Computed values

HI adsorbed on Ir(111) precovered with 1.9 (MeCp) per nm², 1.61 nm² cell; rev-vdW-DF2; shortest interfacial I–Ir bond, adsorbate I to surface Ir: 2.70 Å; I-H bond length of the adsorbed species: 1.68 Å